DFT results

Rb3TlBi2Se6 [C2/m] by r²SCAN+rVV10 -> formation enthalpy -0.8 eV per atom